DFT results

Ag<sub>16</sub>Al<sub>15</sub>SbTe<sub>8</sub>Se<sub>24</sub> (P1) / HSEsol / magnetization M 0.00 μ_B/atom
Gd<sub>3</sub>CuO<sub>6</sub> (Cmc2<sub>1</sub>), (131) facet / r2SCAN+U (remark: may be polar) / surface energy γ 1.13 J/m2